First-principles data

r²SCAN run on hexagonal V2AlC (vanadium aluminum carbide) (P63/mmc, hexagonal), Ga diffusion by exchange with a vacancy, on Al's site, paired with a vacancy of Al finished: magnetic moment of Ga at the transition state = 0 μB, saddle-point relaxation volume = 0.5 Å3, d_min(Ga-V) at the TS = 2.68 Å, d_min(Ga-Al) at the TS = 2.83 Å
r²SCAN run on Ti2N (P42/mnm), Ga on Ti's site finished: μ(Ga) = 0 μB, relaxation volume ΔV_rel = 0.9 Å3, minimum Ga-N distance = 2.12 Å